{"formula": "ScPdGa", "sg": "Pnma", "xc": "r²SCAN", "remark": "metallic, and in good metals electrons carry most of the heat", "electronic thermal conductivity κ_e at 300 K estimated using the Wiedemann-Franz law [W/m·K]": 19, "Pugh ratio (K/G)": 3.27, "longitudinal wave velocity [km/s]": 4.78, "transverse sound velocity [km/s]": 2.23, "average sound speed v_avg [km/s]": 2.51, "θ_Debye [K]": 289, "amorphous limit of the lattice thermal conductivity [W/m·K]": 0.77}
{"formula": "orthorhombic BiLa3Te2", "sg": "Immm", "xc": "r²SCAN+rVV10", "unscreened Drude ħω_p [eV]": 4.15, "lowest unscreened intraband plasma energy over electric-field directions [eV]": 3.96, "lowest plasmon excitation energy [eV]": 10.45, "percentage of solar radiation absorbed by an opaque slab [%]": 61, "T_vis of a 10 nm film [%]": 56, "hyperbolic bandwidth [eV]": 0.00}